Simulation summary

Compound, System, Functional, Remark, Result
non-crystalline In–Ga–Zn oxide with [In]:[Ga]:[Zn] = 10:1:1, "O atom (bonded to 3 In and 1 Ga; 2.71 Å from the defect) at an O vacancy holding two H (charge 0; as two H on metals; the missing O was bonded to 3 In and 1 Ga; nearest metals Ga at 1.8 Å, In at 2.3 Å, In at 2.4 Å, In at 2.5 Å and In at 3.6 Å)", DFT (r2SCAN), not checked against measurements; a learned potential made the glass; includes a lasting rearrangement of the glass; with the core hole its sign may differ, "O 1s binding energy shift in the initial-state approximation, relative to the O mean in the pristine film 0.01 eV; initial-state O 1s core-level binding energy shift relative to the same atom in the defect-free structure -0.05 eV"
a Ge vacancy near the interface of SiO2 on relaxed Si0.25Ge0.75(001), "4.7 Å into the Si0.25Ge0.75 from interface 2, at a site bonded to 3 Ge + 1 Si", HISS, one site in one model; a nearby site is lower; a lower state of another sort isn't counted; includes a wider rearrangement of the stack; the carrier is trapped on other atoms nearby; not converged with the cell's size; the same calculation in HSE06 missed its lab check, "effective electron correlation energy, U_eff, of the defect in charge state 0 0.45 eV"